Computed values

Calculations on n-type carriers in C8H8CaO8 (#2) with r2SCAN+SOC yield a Seebeck coefficient at 300 K (doping 1e+18 per cm³) of -576 μV/K, a Seebeck coefficient at 300 K (doping 1e+19 per cm³) of -379 μV/K, a Seebeck coefficient at 300 K (doping 1e+20 per cm³) of -192 μV/K and a Seebeck coefficient at 300 K (doping 1e+21 per cm³) of -60 μV/K. With r2SCAN+SOC, we obtain for hole transport in AgGaP2S6 (#5) a Seebeck coefficient at 300 K (doping 1e+18 per cm³) of 565 μV/K, a Seebeck coefficient at 300 K (doping 1e+19 per cm³) of 370 μV/K, a Seebeck coefficient at 300 K (doping 1e+20 per cm³) of 198 μV/K and a Seebeck coefficient at 300 K (doping 1e+21 per cm³) of 87 μV/K. Calculations on hole transport in Ag2CdSiTe2Se2 (#5) with r2SCAN+SOC (remark: The undoped crystal's own electrons and holes change the coefficient by 10 μV/K or more up to 10¹⁹ per cm³ at 900 K, and the second set's often at heavier doping and lower temperature too. Those values hang on the gap, and on giving electrons and holes the same relaxation time. r2SCAN usually makes a gap too narrow. HSE06 gives these bands a gap of 1.18 eV) yield a Seebeck coefficient at 300 K (doping 1e+18 per cm³) of 489 μV/K, a Seebeck coefficient at 300 K (doping 1e+19 per cm³) of 308 μV/K, a Seebeck coefficient at 300 K (doping 1e+20 per cm³) of 179 μV/K and a Seebeck coefficient at 300 K (doping 1e+21 per cm³) of 70 μV/K. With HSE06+SOC, we obtain for hole transport in Al3O3N (#62) a Seebeck coefficient at 300 K (doping 1e+18 per cm³) of 618 μV/K, a Seebeck coefficient at 300 K (doping 1e+19 per cm³) of 421 μV/K, a Seebeck coefficient at 300 K (doping 1e+20 per cm³) of 229 μV/K and a Seebeck coefficient at 300 K (doping 1e+21 per cm³) of 81 μV/K. With r2SCAN+SOC, we obtain for n-type carriers in β-K2SO4-type Ba2SiO4 a Seebeck coefficient at 300 K (doping 1e+18 per cm³) of -453 μV/K, a Seebeck coefficient at 300 K (doping 1e+19 per cm³) of -259 μV/K, a Seebeck coefficient at 300 K (doping 1e+20 per cm³) of -96 μV/K and a Seebeck coefficient at 300 K (doping 1e+21 per cm³) of -50 μV/K. Calculations on hole transport in ordered GeSe0.2S0.8 (#12) with HSE06+SOC yield a Seebeck coefficient at 300 K (doping 1e+18 per cm³) of 220 μV/K, a Seebeck coefficient at 300 K (doping 1e+19 per cm³) of 94 μV/K and a Seebeck coefficient at 300 K (doping 1e+20 per cm³) of 35 μV/K. With r2SCAN+SOC, we obtain for n-type carriers in ZnSO4·H2O (#15) a Seebeck coefficient at 300 K (doping 1e+18 per cm³) of -404 μV/K, a Seebeck coefficient at 300 K (doping 1e+19 per cm³) of -214 μV/K and a Seebeck coefficient at 300 K (doping 1e+20 per cm³) of -69 μV/K. With HSE06+SOC, we obtain for hole transport in RbSn2Br5 (#140) a Seebeck coefficient at 300 K (doping 1e+18 per cm³) of 668 μV/K, a Seebeck coefficient at 300 K (doping 1e+19 per cm³) of 470 μV/K, a Seebeck coefficient at 300 K (doping 1e+20 per cm³) of 275 μV/K and a Seebeck coefficient at 300 K (doping 1e+21 per cm³) of 102 μV/K. With HSE06+SOC, we obtain for holes in KPO2F2 (Pnma) (remark: The holes are so heavy that they may hop rather than move in bands, which the calculation assumes) a Seebeck coefficient at 300 K (doping 1e+18 per cm³) of 766 μV/K, a Seebeck coefficient at 300 K (doping 1e+19 per cm³) of 568 μV/K, a Seebeck coefficient at 300 K (doping 1e+20 per cm³) of 369 μV/K and a Seebeck coefficient at 300 K (doping 1e+21 per cm³) of 169 μV/K. Calculations on n-type carriers in NiP (#61) with HSE06+SOC yield a Seebeck coefficient at 300 K (doping 1e+18 per cm³) of -2 μV/K, a Seebeck coefficient at 300 K (doping 1e+19 per cm³) of -2 μV/K, a Seebeck coefficient at 300 K (doping 1e+20 per cm³) of -2 μV/K and a Seebeck coefficient at 300 K (doping 1e+21 per cm³) of -4 μV/K. Calculations on hole transport in SrNiTeO6 (#149) with r2SCAN+U+SOC (remark: The holes are so heavy that they may hop rather than move in bands, which the calculation assumes) yield a Seebeck coefficient at 300 K (doping 1e+18 per cm³) of 738 μV/K, a Seebeck coefficient at 300 K (doping 1e+19 per cm³) of 540 μV/K, a Seebeck coefficient at 300 K (doping 1e+20 per cm³) of 346 μV/K and a Seebeck coefficient at 300 K (doping 1e+21 per cm³) of 170 μV/K. With HSE06+SOC, we obtain for n-type carriers in CH4CsN3 (#62) a Seebeck coefficient at 300 K (doping 1e+18 per cm³) of -699 μV/K, a Seebeck coefficient at 300 K (doping 1e+19 per cm³) of -501 μV/K, a Seebeck coefficient at 300 K (doping 1e+20 per cm³) of -303 μV/K and a Seebeck coefficient at 300 K (doping 1e+21 per cm³) of -105 μV/K.